[binary-encounter-Bethe (BEB) theory on G0W0 levels//ωB97X-D3(BJ)] gaseous InH2(OH), name: dihydrido(hydroxo)indium (remark: not checked against measurements): σ_ion (total, electron impact, 100 eV) = 7.17 Å², σ_ion (total, electron impact, 200 eV) = 6.07 Å², σ_ion (total, electron impact, 500 eV) = 3.81 Å², σ_ion (total, electron impact, 1000 eV) = 2.39 Å²
[binary-encounter-Bethe (BEB) theory on G0W0 levels//ωB97X-D3(BJ)] gaseous ZnCl2(C2H4), name: dichloro(ethylene)zinc (remark: not checked against measurements): σ_ion (total, electron impact, 100 eV) = 14.4 Å², σ_ion (total, electron impact, 200 eV) = 11.7 Å², σ_ion (total, electron impact, 500 eV) = 7.20 Å², σ_ion (total, electron impact, 1000 eV) = 4.49 Å²